With r²SCAN, we obtain for Ca4N2ClI (R-3m) a computed Eg^dir of 2.773 eV.